Compound & Symmetry & Method & Result \\
\hline
NaPtIn2 & Fm-3m & r2SCAN+rVV10 & mass density 9.87 g/cm^3; crystal binding energy relative to isolated atoms 3.54 eV per atom; D(E$_F$) 0.249 per eV per atom \\
SbO$_2$F & P2$_1$/c & diffusion Monte Carlo on cohesion (with LDA's fixed nodes) & E$_{coh}$ (DMC) 4.13 eV per atom \\
Na2ZnOF2 & Cmc21 & GW (G0W0@HSE06) & computed bandgap 6.42 eV \\
Cu2AuGe & Pmn21 & r²SCAN & computed bandgap 0.00 eV \\